Computed values

When an In atom (bonded to 5 O at 2.05 to 2.36 Å) in amorphous InGaZnO4 (cooled at 3 K/ps) (defect-free, quenched sample 6) is calculated with HSE06 on r²SCAN geometries (remark: such values missed their lab check, which had only other elements; a learned potential made the glass), the ¹¹⁵In nuclear quadrupole coupling constant (C_Q) is 210 MHz.